DFT results

Within PET-OMAD-S (machine-learned potential), trigonal ZrNb₂MoN₄ (P-3m1) is found to have a lowest optical phonon at the zone centre (negative if imaginary) of 116.1 cm⁻¹. Within GFN1-xTB (tight binding), trigonal Al₃PAs₂ (P3m1) is found to have a lowest optical phonon at the zone centre (negative if imaginary) of 37.59 cm⁻¹. Within SevenNet-l3i5 (machine-learned potential), tetragonal Nb₄VN₅ (I4/m) is found to have a lowest optical phonon at the zone centre (negative if imaginary) of -68.04 cm⁻¹. Within LDA, hexagonal MoP (-2.4% uniaxial strain along [0001]) is found to have a lowest optical phonon at the zone centre (negative if imaginary) of 421.8 cm⁻¹. Within PBEsol, NaLiSe (P4/nmm) is found to have a lowest optical phonon at the zone centre (negative if imaginary) of 103.8 cm⁻¹, a mean electronic relative permittivity of 4.200, a long-wavelength refractive index (mean over directions) of 2.050 and a birefringence (extraordinary less ordinary index) of -0.005. monoclinic W₃Mo₂Si₁₀ (C2/m) was studied in SevenNet-0 (machine-learned potential), where its lowest optical phonon at the zone centre (negative if imaginary) equals 66.28 cm⁻¹. Within SevenNet-l3i5+D3(BJ) (machine-learned potential), tetragonal Rb₂CaH₂Cl₂ (P4/mmm) (on the lattice of K2CaH2Cl2) is found to have a lowest optical phonon at the zone centre (negative if imaginary) of 40.25 cm⁻¹. monoclinic In₂Al₂GaN₅ (C2) was studied in PET-OMat-S (machine-learned potential), where its lowest optical phonon at the zone centre (negative if imaginary) equals 143.0 cm⁻¹. Within PET-MAD-S 1.6 (machine-learned potential), tetragonal LaPd₂Ge₂ (I4/mmm) (at 4 GPa) is found to have a lowest optical phonon at the zone centre (negative if imaginary) of 77.17 cm⁻¹. Within SCC-DFTB+LJ (tight binding), a 2D sheet of C (+1.2% biaxial strain in its plane) is found to have a lowest optical phonon at the zone centre (negative if imaginary) of 796.7 cm⁻¹. tetragonal HfTaNbN₃ (I4mm) was studied in SevenNet-l3i5 (machine-learned potential) (remark: doubtful: it relaxed to a cell whose proportions differ from the given one's by over 8%), where its lowest optical phonon at the zone centre (negative if imaginary) equals 90.70 cm⁻¹. Within r2SCAN, orthorhombic LuSc₂N₃ (Immm) (+2.4% uniaxial strain along [001], other dimensions held) is found to have a lowest optical phonon at the zone centre (negative if imaginary) of 161.7 cm⁻¹. tetragonal PtS (+1.5% biaxial strain in the (100) plane) was studied in PBEsol, where its lowest optical phonon at the zone centre (negative if imaginary) equals 104.7 cm⁻¹. hexagonal Re (P6₃/mmc) was studied in EAM (force field), where its lowest optical phonon at the zone centre (negative if imaginary) equals 87.92 cm⁻¹. Within PET-MAD-S 1.6 (machine-learned potential), a 2D sheet of As₂Se₃ (+0.8% uniaxial strain along a shortest lattice vector) (remark: doubtful: it relaxed to a cell whose proportions differ from the given one's by over 8%) is found to have a lowest optical phonon at the zone centre (negative if imaginary) of 22.78 cm⁻¹. Within PET-MAD-S 1.6 (machine-learned potential), rhombohedral SnGeSi₄N₈ (R3m) is found to have a lowest optical phonon at the zone centre (negative if imaginary) of 185.8 cm⁻¹. trigonal MgCdCuO₃ (P3m1) was studied in MACE-MPA-0 (machine-learned potential), where its lowest optical phonon at the zone centre (negative if imaginary) equals 28.22 cm⁻¹. PNbS4 (I-4) (-1% biaxial strain in the (001) plane) was studied in r2SCAN, where its lowest optical phonon at the zone centre (negative if imaginary) equals 112.0 cm⁻¹. SiTi (Fm-3m) (-1% biaxial strain in the (001) plane) was studied in PBE, where its lowest optical phonon at the zone centre (negative if imaginary) equals 388.7 cm⁻¹. tetragonal NaBiHf₂O₆ (P4/mmm) was studied in SevenNet-0+D3(BJ) (machine-learned potential), where its lowest optical phonon at the zone centre (negative if imaginary) equals -161.9 cm⁻¹. Within PET-OMat-S (machine-learned potential), AgInSn (P3m1) is found to have a lowest optical phonon at the zone centre (negative if imaginary) of 37.60 cm⁻¹. monoclinic Ta₃VO₁₀ (Pm) (+0.75% biaxial strain in the (100) plane) was studied in PBEsol, where its lowest optical phonon at the zone centre (negative if imaginary) equals -158.1 cm⁻¹. A 2D sheet of InSe (+1% biaxial strain in its plane) was studied in LDA, where its lowest optical phonon at the zone centre (negative if imaginary) equals 68.32 cm⁻¹. Within MACE-MPA-0 (machine-learned potential), orthorhombic CuInGaO₄ (Imma) is found to have a lowest optical phonon at the zone centre (negative if imaginary) of 65.09 cm⁻¹. Within Tersoff (force field), α-cristobalite SiO₂ (P4₁2₁2) (-2% uniaxial strain along [001]) is found to have a lowest optical phonon at the zone centre (negative if imaginary) of 44.94 cm⁻¹. Within r2SCAN, tetragonal HgIn₂Se₄ (I-4) is found to have a lowest optical phonon at the zone centre (negative if imaginary) of 42.77 cm⁻¹. Within PBEsol, rhombohedral Ga₂CS (R3m) (-1% uniaxial strain along [0001]) is found to have a lowest optical phonon at the zone centre (negative if imaginary) of 97.55 cm⁻¹. Within LDA, Ge3Si5 (Amm2) (-0.8% uniaxial strain along [010]) is found to have a lowest optical phonon at the zone centre (negative if imaginary) of 75.80 cm⁻¹. Within GFN1-xTB (tight binding), trigonal Si₂GeSn (P3m1) (-3% biaxial strain in the (0001) plane) is found to have a lowest optical phonon at the zone centre (negative if imaginary) of 33.81 cm⁻¹. Within PBEsol, 2H-InAs (-0.5% biaxial strain in the (11-20) plane) is found to have a lowest optical phonon at the zone centre (negative if imaginary) of 33.88 cm⁻¹. Within MACE-MPA-0 (machine-learned potential), MnHgTe2 (P-4m2) (remark: not the ground state) is found to have a lowest optical phonon at the zone centre (negative if imaginary) of 40.88 cm⁻¹. Within PBEsol, Cu3TaAs2I2 (Cmm2) (at 3 GPa) is found to have a lowest optical phonon at the zone centre (negative if imaginary) of 50.69 cm⁻¹.